Computed values

[PBE] U3Si2 (Pbam): magnetic moment = 0.4 μB per atom
[r2SCAN+rVV10] RbYCl3 (P63/mmc): magnetic moment = 0.0 μB per atom
[HSE06] CaMgZn4N4 (P-3m1): magnetic moment = 0.0 μB per atom
[r2SCAN+rVV10] Ba2(C2O4)F2 (C2/m): magnetic moment = 0.0 μB per atom
[r²SCAN] NaFeCr2O8 (C2/m): magnetic moment = 0.0 μB per atom
[PBE] Nb2Os5SnB2 (P4/mbm): magnetic moment = 0.0 μB per atom
[PBE] LiCaBi (Pnma): magnetic moment = 0.0 μB per atom
[r²SCAN] Sc3Hf6Os3PtSi (P63/mmc): magnetic moment = 0.0 μB per atom